Crystal, Space group, System, Theory, r2SCAN electron-phonon coupling constant λ including any spin-orbit correction
Pd2In3, P-3m1, -, linear response in r2SCAN, 0.25
Ga₃Pd₂La, P6/mmm, -, linear response in r2SCAN, 0.53
Sc2SiSe, Cmcm, -, linear response in r2SCAN, 0.26
NiRu3Al4, Pmmm, -, linear response in r2SCAN, 0.24
BeSc₂Si₃, P6/mmm, spin-orbit: if heavy, linear response in r2SCAN, 0.18
Cu₃SrSi₂, P6/mmm, spin-orbit: if heavy, linear response in r2SCAN, 0.55